Simulation summary

K2MoO4 [Fddd, orthorhombic] by r2SCAN → electron self-trapping energy 1.03 eV, depth of the self-trapped electron's level 2.29 eV, depth of the level of an electron self-trapped on Mo 2.29 eV
ThPtAuGe2 [I4mm, tetragonal] by r2SCAN+rVV10 → formation energy -0.67 eV/atom
LaMg2Ge2 [P4/mmm, tetragonal] by r2SCAN → formation energy -0.63 eV/atom
chalcopyrite CuBSe2, neutral Se vacancy, Se-rich conditions by r2SCAN → formation energy 2.70 eV
KRhSb [P6_3/mmc, hexagonal] by a learned potential, which relaxed it where DFT didn't → volume, as a learned potential alone relaxes it 29.07 Å³ per atom, formation energy, as a learned potential alone relaxes it -0.133 eV per atom, energy above rivals, as a learned potential alone relaxes it 358 meV per atom
Cs2PtF6 [Fm-3m] by r2SCAN → electronic permittivity by r2SCAN 2.24
BCl3 at 200 °C by PySCF (B3LYP, small basis) → reaction energy on oxide -0.56 eV, log10 of the selectivity for oxide -2.90, log10 of the exposure that coats the hole, in Pa·s 3.21
Li2ThTe3 [C2/m, monoclinic] by r2SCAN+rVV10 → volume 29.3 Å³/atom
LaZrAs [I4/mmm, tetragonal] by r2SCAN → density 6.77 g/cm³, energy above competing phases 93 meV/atom, cohesive energy 5.30 eV/atom, states at Fermi level 0.55 per eV per atom
PdPtZn2 [P4/mmm, tetragonal] by PBEsol → magnetic moment 0.00 μB/atom
Zn2Ga2S5 [P-4] by r2SCAN+rVV10 → formation energy -0.88 eV/atom
Al2O3: the α-Al2O3(0001) surface with 1 Cl, 1 F and 2 H added, and 1 O removed, structure a791c0 by our DFT code (PBEsol) → energy from the start 0.16 eV
ZrAl6 [Cmmm] by PBEsol → volume 16.7 Å³/atom
(110)-oriented Au2ZrAl surface [Fm-3m, cubic] by r2SCAN → work function 4.56 eV
CaZnSi [P6_3/mmc, hexagonal] by PBEsol → magnetic moment 0.00 μB/atom
(010)-oriented Co2Ni3Al4 surface [C2/m, monoclinic] by learned potential, on a structure that it relaxed and DFT didn't → adsorption energy of H by a learned potential, on a structure that it relaxed and DFT didn't -0.51 eV, adsorption energy of CH3 by a learned potential, on a structure that it relaxed and DFT didn't 0.60 eV, adsorption energy of H less that of CH3 by a learned potential, on a structure that it relaxed and DFT didn't -1.11 eV